## wurtzite-type GaN with beryllium substituted on 25% and germanium on 25% of the cation sites, 0 GPa, Ga24Be12Ge12N48 quasirandom supercell, single configuration
r²SCAN+rVV10 results
mean Bader charge of Ga: 1.66 e
mean Bader charge of Be: 1.73 e
mean Bader charge of Ge: 2.06 e
mean Bader charge of N: -1.78 e